DFT results

## H at an interstitial site in amorphous InGaZnO4 formed by cooling at 3 K/ps, 168-atom cell, configuration 6
DFT (r2SCAN) results
remark: a learned potential made the glass; not checked against measurements
mean ΔE over all O sites (reference: most stable form found), charge +1: 1.03 eV
standard deviation of the energy distribution over all O sites, +1 charge state: 0.43 eV

## amorphous SiO2 with 4.1 OH per nm², reaction [C2H2N3]* + Ru(EtCp)2 → EtCp* + [C2H2N3]Ru(EtCp) (Ru(EtCp)2 = bis(ethylcyclopentadienyl)ruthenium) at a full inhibitor layer of 1,2,4-triazole (bound by triazole + OH* → C2H2N3* + H2O; 3.4 per nm²), less one molecule per cell,, 1.45 nm² cell, gas at 10 Pa
transition-state theory on optB88-vdW//r2SCAN+rVV10 results
remark: not checked against measurements; a higher saddle may lie on the way; from a constrained structure, not a true saddle; one patch of a glass that a learned potential made; the by-product is still bonded; the slab has a lower form; with estimated vibrations
log10 of net reaction events per site per second at 150 °C, disregarding competing reactions: -32.9
log10 of net reaction events per site per second at 250 °C, disregarding competing reactions: -27.3
log10 of net reaction events per site per second at 350 °C, disregarding competing reactions: -23.4